elpasolite Rb2NaTiF6: calculated and measured properties

### Lattice constant a
| source | value | notes |
|---|---|---|
| experiment | 8.53 Å | cubic elpasolite |
| r2SCAN | 8.491 Å | calculated |